{"compound": "monoclinic ordered In0.25Al0.75BAs2", "space_group": "Cm, monoclinic", "system": "point defect O_{As} (site 7 of 8), 1-in-24 replacement", "method": "DFT-r2SCAN", "density of states within about 0.4 eV of the Fermi level [states/eV per atom]": 0.088}
{"compound": "tetragonal Ag2AsNaO4(100) slab", "space_group": "I-42m, tetragonal", "system": "9.9 Å thick film", "method": "r2SCAN+D3(BJ)-ATM", "computed smallest direct gap [eV]": 0.984}
{"compound": "RbFe2Te3", "space_group": "C2221", "method": "DFT-HSE06", "largest spin moment on one atom [μB]": 3.483}
{"compound": "monoclinic CN2Nb3", "space_group": "P21, monoclinic", "method": "r2SCAN+D3(BJ)", "volume [Å³/atom]": 10.7}
{"compound": "Pb6S2SeTe3", "space_group": "C2/m", "system": "neutral Pb vacancy (site 2 of 2), 36-atom cell, from the pure elements", "method": "DFT-r2SCAN", "remark": "doubtful", "defect formation energy [eV]": 2.19}
{"compound": "trigonal BaCoO2", "space_group": "P3121, trigonal", "method": "vdW-DF2", "largest spin moment on one atom [μB]": 2.410}
{"compound": "triclinic ordered Cd0.5Hg0.25Mg0.125Zn0.125Te", "space_group": "P1, triclinic", "method": "DFT-r2SCAN", "hole mass (harmonic mean over directions) [m_e]": 0.183, "energy of mixing from Cd2HgZnTe4 and Cd2HgMgTe4 in the Cm structure [meV/atom]": 0.678}
{"compound": "tetragonal Hf3IrMn2(110) slab", "space_group": "P4/mmm, tetragonal", "system": "8.9 Å thick film", "method": "DFT-r2SCAN", "work function [eV]": 4.35}
{"compound": "trigonal Al3Hf3NiPt2", "space_group": "P31m, trigonal", "system": "neutral point defect Pt_{Hf}, supercell size: 27 atoms", "method": "DFT-r2SCAN", "mean outward shift of the defect site's first shell of neighbours [Å]": -0.049, "largest shift of a host atom [Å]": 0.428}
{"compound": "AgCu6", "space_group": "Immm", "system": "(010) surface, 7.0 Å film", "method": "DFT-PBEsol", "remark": "doubtful", "density of states within about 0.2 eV of the Fermi level [states/eV per atom]": 0.317}
{"compound": "monoclinic CuRh2Ti2Zn", "space_group": "C2/m, monoclinic", "method": "PET-OMat-S (machine-learned potential)", "energy of formation [eV/atom]": -0.52}
{"compound": "orthorhombic SnSr2(001) slab", "space_group": "Pnma, orthorhombic", "system": "10.0 Å thick film", "method": "SOGGA", "remark": "doubtful: it includes the strain energy of another functional's geometry", "surface energy [J/m2]": 0.58}